| compound | space group | method | remark | alloy formation enthalpy from the R-3 parent compounds ZnSiO3 and MgSiO3 [meV per atom] |
|---|---|---|---|---|
| MgZnSi2O6 | R3 | RPBE | doubtful: it includes the strain energy of another functional's geometry | -4.669 |